DFT results

## C on Si's site near the interface of SiO2 on 4H-SiC(1-100), 1.1 Å into the 4H-SiC from interface 1, at a site bonded to 3 C + 1 O
DFT (r2SCAN) results
remark: one site in one model; one charge is only metastable; includes a wider rearrangement of the stack; its rebonding leaves an atom further out short of a bond; the same calculation in HSE06 missed its lab check
transition level above valence band of 4H-SiC (+2/+1): -0.39 eV
transition level above valence band of 4H-SiC (+2/0): -0.39 eV